Within PBEsol ΔSCF on r²SCAN geometries, a selenium–zinc divacancy in zinc blende ZnSe (charge 0, atom: Se with 3 Zn at 2.38 to 2.40 Å, 2.3 Å from the defect) (remark: such values missed their lab check, which had only other elements) is found to have an E_B(Se 3d) − E_B(Se 3d, perfect crystal) of -0.69 eV.
A pair made of Se incorporated on the As sublattice and a vacant Ga site in cubic GaAs (charge -2, atom: Se with 3 Ga at 2.48 Å, part of the defect) was studied in HSE06 ΔSCF on r²SCAN geometries (remark: such values missed their lab check, which had only other elements; one k-point can split like atoms by about 0.3 eV), where its Se 3d XPS chemical shift vs. Se on the As site (q = +1) equals -1.22 eV.